DFT results

Ca8BiSb5 (space group I-4), Al substituting for Sb (site 1 of 2), 1 in 10
functional: r2SCAN
substitutional energy: 2.05 eV